r2SCAN+SOC gives Ti4Nb4SeS3 in I4mm (remark: doubtful: it includes the strain energy of another functional's geometry) an energy of mixing from TiNbSe and TiNbS in the P4/nmm structure of 2.439 meV/atom.